DFT results

Formula, System, Method, Remark, Result
Si segregant at the coincidence interface between Mo(110) and β-Si3N4(0001), "1 solute per 1.05 nm², 15:2 surface unit cell match, twist angle 19.5°, Si3N4 strain 3.6% and 1.5%", DFT-PBEsol, "the same calculation in r2SCAN missed its lab check; an idealized interface, with no sites tried inside the Si3N4; the fracture surfaces are metastable; the parted face has a broken bond, near which the guest sits; includes a transfer of charge that parted faces wouldn't have", "ΔW_sep per solute atom (Rice-Wang), solute on the Si3N4 fracture surface, negative for embrittlement -0.75 eV"
silver solute at the Σ7 CSL symmetric tilt boundary (321)[-111] in fcc iridium, solute coverage of one atom per 0.83 nm², DFT-r2SCAN, only its sign was checked against measurements, "effect of solute on work of separation, per solute atom, Rice-Wang (positive = cohesion-enhancing, negative = embrittling), ground-state solute site on either fracture surface -1.90 eV; Δ(2γ_int), solute at its most stable site on either fracture surface -0.37 J/m2"
"interfacial F in the Ir(111)/N-TaN(0001) coincidence interface (N-terminated TaN, WC structure type)", "1 solute per 1.02 nm², 16:13 surface unit cell match, twist angle 13.9°, TaN strain 2.7% and 2.7%", DFT-r2SCAN, "this method missed its lab check; an idealized interface, with no sites tried inside the TaN; the fracture surfaces are metastable; the host has moments that may be an artifact", "ΔW_sep per solute atom (Rice-Wang), solute on the TaN fracture surface, negative for embrittlement -4.20 eV; ΔW_sep (solute on the TaN fracture surface) -0.66 J/m2"
argon at a Σ = 17 (410)[001] symmetrical tilt boundary in an fcc copper bicrystal, solute coverage of one atom per 0.79 nm², DFT-PBEsol, only its sign in r2SCAN was checked against measurements, "Rice-Wang change in work of separation per solute atom, solute left in its as-cleaved position (negative if embrittling) -3.32 eV"
P on the Co site at the CSL interface between Si-terminated CoSi2(111) and Ru(0001), "1 solute per 0.86 nm², 7:13 surface unit cell match, twist angle 5.2°, Ru strain 2% and 2%", DFT-PBEsol, "the same calculation in r2SCAN missed its lab check; an idealized interface, with no sites tried inside the Ru; the conductor would break within itself first", "Rice-Wang change in work of separation per solute atom, solute on the Ru fracture surface (negative if embrittling) -1.49 eV"
gallium at the Σ17 (530)[001] symmetric tilt boundary of bcc Mo, solute coverage of one atom per 0.87 nm², DFT-PBEsol, only its sign in r2SCAN was checked against measurements, "effect of solute on work of separation, per solute atom, Rice-Wang (positive = cohesion-enhancing, negative = embrittling), ground-state solute site on either fracture surface -1.40 eV"
Cr at the coincidence interface of Cu(111) with N-terminated TiN(111), "one solute atom per 0.66 nm², matched at 4:3 surface cells, rotated by 30°, TiN strained by -2.4% and -2.4%", DFT-PBEsol, "the same calculation in r2SCAN missed its lab check; an idealized interface, with no sites tried inside the TiN; the two sides sheared, so it depends on the coverage", "Rice-Wang change in work of separation per solute atom, solute on the Cu fracture surface (negative if embrittling) 1.51 eV"
interstitial N at the coincidence interface of Si-terminated NiSi2(111) with O-terminated α-quartz SiO2(0001), "one solute atom per 0.88 nm², matched at 7:4 surface cells, rotated by 19.1°, SiO2 strained by 2.4% and 2.4%", DFT-PBEsol, "the same calculation in r2SCAN missed its lab check; an idealized interface, with no sites tried inside the SiO2; the partner has distorted; may depend strongly on the coverage; the conductor would break within itself first; the bare oxygen-rich face may have a lower form", "ΔW_sep per solute atom (Rice-Wang), solute on the NiSi2 fracture surface, negative for embrittlement 0.36 eV"